Compound & Symmetry & Case & Method & Remark & Result \\
\hline
alpha-quartz GeO2 & P3121 & Al on Ge's site, charge +1, spin 1, about C2 symmetry, nucleus: Ge with 4 O at 1.71 to 1.86 Å, 1.86 Å from the atom with the most spin, mean of 2 alike & PBEsol on HSE06 geometries & - & ⁷³Ge NQCC (eQV_zz/h) -40.9 MHz; site spin magnetisation (Voronoi-cell integration) -0.009 electrons \\
bixbyite yttrium oxide & - & Ge-on-Y substitution neighboring a N-on-O substitution, charge +3, spin 1/2, on the Y site with 6 O at a mean 2.28 Å, about C1 symmetry, nucleus: Ge with 4 O at 1.85 to 1.94 Å and 1 N at 1.90 Å, part of the defect, 1.9 Å from the atom with the most spin & PBEsol on HSE06 geometries & - & ⁷³Ge NQCC (eQV_zz/h) -9.69 MHz; site spin magnetisation (Voronoi-cell integration) -0.003 electrons \\
alpha-alumina & - & Ge-on-Al substitution neighboring a Zr-on-Al substitution, charge -1, spin 1/2, about C3 symmetry, nucleus: Ge with 3 O at 2.00 to 2.01 Å, part of the defect and with the most spin & HSE06 & - & ⁷³Ge NQCC (eQV_zz/h) 132 MHz; asymmetry parameter η 0.00; site spin magnetisation (Voronoi-cell integration) 0.409 electrons; atomic s spin population ρ_s (PAW sphere) 0.062 electrons; atomic p spin population ρ_p (PAW sphere) 0.229 electrons; d-projected spin magnetization within the atom's PAW sphere 0.003 electrons \\
hexagonal La2O3 & P-3m1 & Ge on La's site, charge 0, spin 1/2, about C3v symmetry, nucleus: Ge with 4 O at 1.89 to 1.93 Å, part of the defect and with the most spin & DD-PBE0 on HSE06 geometries & this charge is never the stable one & ⁷³Ge NQCC (eQV_zz/h) 22.3 MHz; site spin magnetisation (Voronoi-cell integration) 0.431 electrons \\